Task: estimate the PBEsol ΔSCF on r2SCAN+rVV10 geometries result for a surface Hf atom (bonded to 4 O, and to 2 Cl of the adsorbate; 0.5 Å below the adsorbate-free surface's top heavy atom) beside intact adsorbed Cl2 on clean (001) face of HfO<sub>2</sub> in the monoclinic phase (areal coverage of 0.95 per square nanometer) (remark: its lab check passed, but had no case like this; the surface is metastable, as it has a lower form; partly dissociated, with a bond stretched by over 18%; at best metastable, as a reacted form is lower; a bond of the surface opens; less sure for a transition metal in a compound).
Answer: core-level Hf 4f7/2 binding-energy shift (relative to the substrate's own line) 0.18 eV